First-principles data

ZrTi2N4 (Cmcm) by DFT-r2SCAN → electric field gradient (EFG) V_zz at zirconium nuclei 14.9 ×10²¹ V/m², EFG asymmetry parameter η at the Zr site 0.68, absolute value of eQV_zz/h at the zirconium nucleus 63.3 MHz, highest nuclear quadrupole resonance frequency of zirconium 17.7 MHz, electric field gradient (EFG) V_zz at titanium nuclei -1.02 ×10²¹ V/m², EFG asymmetry parameter η at the Ti site 0.55
IrCuZn4 (Cmcm) by DFT-r2SCAN → electric field gradient (EFG) V_zz at copper nuclei 5.73 ×10²¹ V/m², EFG asymmetry parameter η at the Cu site 0.02, absolute value of eQV_zz/h at the copper nucleus 30.5 MHz, highest nuclear quadrupole resonance frequency of copper 15.2 MHz
CaFe4Sn6 (I-42m) by DFT-r2SCAN → electric field gradient (EFG) V_zz at calcium nuclei 1.67 ×10²¹ V/m², EFG asymmetry parameter η at the Ca site 0.19, absolute value of eQV_zz/h at the calcium nucleus 1.65 MHz, highest nuclear quadrupole resonance frequency of calcium 0.352 MHz, electric field gradient (EFG) V_zz at iron nuclei -3.89 ×10²¹ V/m², EFG asymmetry parameter η at the Fe site 0.47
LaPt2Ge (Pnma) by DFT-r2SCAN → electric field gradient (EFG) V_zz at lanthanum nuclei -7.11 ×10²¹ V/m², EFG asymmetry parameter η at the La site 0.69, absolute value of eQV_zz/h at the lanthanum nucleus 35.4 MHz, highest nuclear quadrupole resonance frequency of lanthanum 7.20 MHz, electric field gradient (EFG) V_zz at germanium nuclei 6.12 ×10²¹ V/m², EFG asymmetry parameter η at the Ge site 0.45
CaAgTl (P-6m2) by DFT-r2SCAN → electric field gradient (EFG) V_zz at calcium nuclei -0.13 ×10²¹ V/m², EFG asymmetry parameter η at the Ca site 0.00, absolute value of eQV_zz/h at the calcium nucleus 0.128 MHz, highest nuclear quadrupole resonance frequency of calcium 0.027 MHz, electric field gradient (EFG) V_zz at silver nuclei 11.3 ×10²¹ V/m², EFG asymmetry parameter η at the Ag site 0.00
TiWP2 (P-3m1) by DFT-r2SCAN → electric field gradient (EFG) V_zz at titanium nuclei -0.60 ×10²¹ V/m², EFG asymmetry parameter η at the Ti site 0.00, absolute value of eQV_zz/h at the titanium nucleus 3.59 MHz, highest nuclear quadrupole resonance frequency of titanium 0.770 MHz, electric field gradient (EFG) V_zz at tungsten nuclei -16.6 ×10²¹ V/m², EFG asymmetry parameter η at the W site 0.00
YBO3 (yttrium orthoborate) (Cmcm) by DFT-r2SCAN → electric field gradient (EFG) V_zz at yttrium nuclei 10.2 ×10²¹ V/m², EFG asymmetry parameter η at the Y site 0.07, electric field gradient (EFG) V_zz at boron nuclei 2.71 ×10²¹ V/m², EFG asymmetry parameter η at the B site 0.11, absolute value of eQV_zz/h at the boron nucleus 2.66 MHz, highest nuclear quadrupole resonance frequency of boron 1.33 MHz
Cs2Mg(SCN)4·2H2O (C2/c) by r²SCAN+rVV10 → electric field gradient (EFG) V_zz at cesium nuclei 3.83 ×10²¹ V/m², EFG asymmetry parameter η at the Cs site 0.58, absolute value of eQV_zz/h at the cesium nucleus 0.318 MHz, highest nuclear quadrupole resonance frequency of cesium 0.066 MHz, electric field gradient (EFG) V_zz at magnesium nuclei -0.89 ×10²¹ V/m², EFG asymmetry parameter η at the Mg site 0.63
Mo6SbS8 (R-3) by DFT-r2SCAN → electric field gradient (EFG) V_zz at molybdenum nuclei 2.67 ×10²¹ V/m², EFG asymmetry parameter η at the Mo site 0.74, absolute value of eQV_zz/h at the molybdenum nucleus 1.42 MHz, highest nuclear quadrupole resonance frequency of molybdenum 0.392 MHz, electric field gradient (EFG) V_zz at antimony nuclei -0.78 ×10²¹ V/m², EFG asymmetry parameter η at the Sb site 0.00
Tb2SnS5 (Pbam) by DFT-r2SCAN → electric field gradient (EFG) V_zz at tin nuclei 3.13 ×10²¹ V/m², EFG asymmetry parameter η at the Sn site 0.68
La8P3OSe4 (R-3m) by r²SCAN+rVV10 → electric field gradient (EFG) V_zz at phosphorus nuclei -0.47 ×10²¹ V/m², EFG asymmetry parameter η at the P site 0.48, electric field gradient (EFG) V_zz at oxygen nuclei 0.32 ×10²¹ V/m², EFG asymmetry parameter η at the O site 0.00, absolute value of eQV_zz/h at the oxygen nucleus 0.196 MHz, highest nuclear quadrupole resonance frequency of oxygen 0.059 MHz
Pd7Bi2SbAs2 (I4/mmm) by DFT-r2SCAN → electric field gradient (EFG) V_zz at bismuth nuclei -13.4 ×10²¹ V/m², EFG asymmetry parameter η at the Bi site 0.05, absolute value of eQV_zz/h at the bismuth nucleus 137 MHz, highest nuclear quadrupole resonance frequency of bismuth 22.8 MHz, electric field gradient (EFG) V_zz at antimony nuclei 11.9 ×10²¹ V/m², EFG asymmetry parameter η at the Sb site 0.01
C19H10ClNO4 (Cc) by r²SCAN+rVV10 → electric field gradient (EFG) V_zz at nitrogen nuclei -7.16 ×10²¹ V/m², EFG asymmetry parameter η at the N site 0.48, absolute value of eQV_zz/h at the nitrogen nucleus 3.54 MHz, highest nuclear quadrupole resonance frequency of nitrogen 3.08 MHz, electric field gradient (EFG) V_zz at chlorine nuclei 35.2 ×10²¹ V/m², EFG asymmetry parameter η at the Cl site 0.20
TiTa2Pt (P42/mmc) by DFT-r2SCAN → electric field gradient (EFG) V_zz at titanium nuclei 1.92 ×10²¹ V/m², EFG asymmetry parameter η at the Ti site 0.00, absolute value of eQV_zz/h at the titanium nucleus 11.5 MHz, highest nuclear quadrupole resonance frequency of titanium 2.46 MHz, electric field gradient (EFG) V_zz at tantalum nuclei 14.5 ×10²¹ V/m², EFG asymmetry parameter η at the Ta site 0.41
RbMnW2O8 (C2/m) by r²SCAN+U → electric field gradient (EFG) V_zz at rubidium nuclei -4.75 ×10²¹ V/m², EFG asymmetry parameter η at the Rb site 0.12, absolute value of eQV_zz/h at the rubidium nucleus 15.3 MHz, highest nuclear quadrupole resonance frequency of rubidium 7.69 MHz, electric field gradient (EFG) V_zz at manganese nuclei -4.81 ×10²¹ V/m², EFG asymmetry parameter η at the Mn site 0.06
Zr6Ge2B (P-62m) by DFT-r2SCAN → electric field gradient (EFG) V_zz at germanium nuclei 6.01 ×10²¹ V/m², EFG asymmetry parameter η at the Ge site 0.00, absolute value of eQV_zz/h at the germanium nucleus 28.5 MHz, highest nuclear quadrupole resonance frequency of germanium 4.75 MHz, electric field gradient (EFG) V_zz at boron nuclei -0.83 ×10²¹ V/m², EFG asymmetry parameter η at the B site 0.00